Simulation summary

monoclinic HfO2 (P21/c), N on O's site next to N on O's site, charge +3, spin 1/2, on the O site with 3 Hf at a mean 2.08 Å and the O site with 3 Hf at a mean 2.08 Å, about C1 symmetry by r2SCAN on HSE06 geometries => total hafnium spin population 0.10 electrons, total nitrogen spin population 0.78 electrons, total oxygen spin population 0.12 electrons